DFT results

| formula | space group | theory | remark | magnetic moment [μB per atom] |
|---|---|---|---|---|
| Au3TaTe4 | P-43m, No. 215 | r2SCAN+rVV10 | - | 0.00 |
| Si3P4 | C2/m, No. 12 | HSE06 | - | 0.00 |
| Ca2Cu2OI5 | C2/m | r2SCAN+rVV10 | - | 0.00 |
| Be15CrO16 | P-4m2, No. 115 | r2SCAN+U | - | 0.00 |
| ThTeSe2 | Cmcm, No. 63 | vdW-DF-cx | - | 0.00 |
| NaZn2O2 | I4/mmm | r2SCAN | - | 0.00 |
| ZnGa2SnN4 | Pc, No. 7 | r2SCAN | - | 0.00 |
| Ba4FeZnN2 | P4/mmm, No. 123 | r2SCAN | the magnetic order is undecided | 0.36 |
| Pb3BiTe2 | P-3m1 | r2SCAN+rVV10 | - | 0.00 |
| Mg7Ga3Sb3S7 | Pmm2 | r2SCAN | - | 0.00 |
| Sr4Ni3H12 | Im-3m, No. 229 | r2SCAN | the magnetic order is undecided | 0.00 |
| Cu3S4 | Fd-3m, No. 227 | r2SCAN | - | 0.00 |